* CoAg₂Al (P3m1, no. 156), under an applied pressure of 15 GPa: DFT (PBEsol) change in volume -8.825 %
* C14 HfFe2 (P63/mmc), at 10 GPa: DFT (PBE) change in volume -5.492 %
* Bi2TiAlO6 (I4/m), at 6 GPa: DFT-LDA change in volume -2.658 %
* TaMoS₄ (P6̄m2, no. 187), under an applied pressure of 3 GPa: PBE+D3(BJ) change in volume -4.660 %